First-principles data

[PET-OMat-S+D3(BJ) (machine-learned potential)] BiSb3Se2Te4 in #1, Bi(Se)[0] (next to 1 Bi and 5 Sb), 30-site supercell, all Δμ = 0 relative to the elemental phases: energy of formation = 1.53 eV